Simulation summary

interstitial H in amorphous In-Y oxide (In:Y = 5:1), mean over sites by HISS (remark: a learned potential made the glass; not checked against measurements; leaves out levels buried in the valence band, so may be too shallow; some of its traps are shallow in r2SCAN, and may ionise in a larger cell) => filled KS level relative to the conduction band edge, charge state -1, as a hydroxyl next to two trapped electrons -1.15 eV
H_O (one H on an O site) in amorphous In-Sn-Zn oxide with In:Sn:Zn = 1:1:1, averaged across sites by HISS (remark: a learned potential made the glass; not checked against measurements; leaves out levels buried in the valence band, so may be too shallow; some of its traps are shallow in r2SCAN, and may ionise in a larger cell) => ε_def − E_CBM (occupied Kohn-Sham level), q = -1 -1.16 eV